First-principles data

MgPd₅Sc₆ (space group Immm, #71) by r2SCAN → product of resistivity and electron mean free path along the least favourable axis 18.6 ×10⁻¹⁶ Ω m²